Simulation summary

Within r2SCAN on HSE06 geometries, Sn on Si's site next to interstitial C in diamond cubic Si [Fd-3m] (charge -1, spin 1/2, about Cs symmetry, nucleus: Si with 4 Si at 2.33 to 2.36 Å, 3.72 Å from the atom with the most spin, mean of 2 alike) (remark: probably depends on the cell's size; the isotropic part lacks core polarization) is found to have an isotropic HFCC of ²⁹Si of -20.6 MHz and a silicon-29 dipolar hyperfine coupling constant (A∥ − A_iso)/2 of -2.68 MHz.